RPBE//r²SCAN+rVV10 predicts that the reaction 1/2 F2(g) → F(surface) on initially bare Si(111), with adatoms and rest atoms (2×2), after adsorbing 10.4 F per nm² (1.53 nm² cell) (remark: r2SCAN+rVV10 missed its lab check on metals; a rebuilt layer, which a real surface needn't reach) has a mean energy of reaction for building up this coverage from zero of -4.21 eV and a ΔEr averaged over the coverage interval starting at 7.8 nm⁻² and ending at this coverage of -4.10 eV. HSE06 hybrid DFT gives O-vacancy defect in a-In-Ga-Sn-O of metal composition In:Ga:Sn = 4:1:1 (atomic) (site-averaged (3 sites), O site coordinated by 3 In + 1 Ga, EF = E_CBM, reference ½O2) (remark: a learned potential made the glass; not checked against measurements; some of its traps are shallow in r2SCAN, and may ionise in a larger cell) an E_form, charge state 0 of 3.84 eV. r2SCAN meta-GGA gives a platinum substitutional on zirconium (Pt(Zr)) in monoclinic zirconium dioxide (space group P21/c, no. 14) (overall spin moment 1 μB when the defect charge is -3, 0 μB when it is -4, metastable arrangement when it is -3) (remark: it has rearranged away from the named sites; one charge is never the lowest (negative U); such values missed their lab check) a reorganization energy in charge state -3, from the optimized geometry of charge state -4 of 1.12 eV, a Huang–Rhys S of the final charge state -3 after a vertical transition at the geometry of charge state -4 of 42, an effective mode energy in charge state -3, one-dimensional -3/-4 configuration coordinate of 22 meV, a reorganization energy in charge state -4, from the optimized geometry of charge state -3 of 1.35 eV, a Huang–Rhys S of the final charge state -4 after a vertical transition at the geometry of charge state -3 of 61 and an effective mode energy in charge state -4, one-dimensional -3/-4 configuration coordinate of 19 meV. DD-PBE0 gives O-site vacancy in 5:1 In:Ge amorphous oxide (cation atomic ratio) (EF − E_CBM = 0, Δμ = 0 with respect to ½O2) (remark: a learned potential made the glass; not checked against measurements) a σ of the defect formation energy E^f over all sampled sites for q = +2 of 0.69 eV. optB88-vdW//rev-vdW-DF2 predicts that H2 adsorbed on the Ir(111) surface precovered with 7.8 × 10^14 Cl atoms/cm² (1.03 nm² surface supercell) (remark: the same calculation in rev-vdW-DF2 missed its lab check on clean surfaces; the search may have missed a lower arrangement of the layer) has a surface binding energy of the adsorbate, Eb (negative if bound) of -0.15 eV. r2SCAN meta-GGA predicts that ZnTe (F-43m) with Li replacing 3.12% of the Zn atoms (5.6×10²⁰ cm⁻³) (neutral dopants in a periodic supercell, lattice constants fixed at the undoped r2SCAN+rVV10 values, without SOC) (remark: the same calculation in HSE06 missed its lab check) has a rigid-band blue shift of the absorption edge of the undoped host at the same hole density of 0.290 eV, a rigid-band optical mass of the undoped host at the same hole density of 0.522 m_e and an unscreened plasmon energy of the undoped host at matched hole density in the rigid-band approximation (RBA) of 1.21 eV. PBEsol ΔSCF on r²SCAN+rVV10 geometries predicts that a surface Ru atom (bonded to 2 H and 9 Ru; level with the adsorbate-free surface's top heavy atom; one of 3 alike) beside reacted Hf(NEt2)4 (turned into C16H41HfN4 (with H from the slab, with no bond to the surface)) on (0001) surface of ruthenium with every fcc hollow occupied by one hydrogen atom (surface coverage 0.63 nm⁻²) (remark: its lab check passed, but had no case like this; other products may be lower) has a Ru 3d5/2 binding energy (referenced to the Fermi level, calibrated to one measured line) of 279.72 eV and a ΔEB(Ru 3d5/2) relative to the substrate line of -0.27 eV. ωB97M-V/SMD//B3LYP-D4 with no outer waters predicts that the aqueous conversion of [Ru(CH2N5)(CH3N5)(OH)2(H2O)2] (octahedral, doublet, ligand bound by 2 ring N, protonated at ring N) to [Ru(CH2N5)2(OH)(H2O)3] (octahedral, doublet, ligand bound by 2 ring N) (balanced by liquid water; ligand, in any protonation state: 5-aminotetrazolate) (remark: not checked against measurements) has a ΔG°(25 °C) of -1.7 kJ/mol.